We ran HSE06 on r²SCAN+rVV10 geometries on ZnO:Cd (8.33 cat%), layered hexagonal structure with the layers fixed flat (epitaxially strained to the (0001) plane of the wurtzite phase at -1% biaxial strain, single Zn44Cd4O48 SQS) (remark: not checked against measurements) and found that its top of the valence band relative to that in the wurtzite film after aligning at the anion sites is 0.07 eV and its ΔEc (conduction-band edge minus that of the wurtzite film, anion-referenced) is 0.44 eV.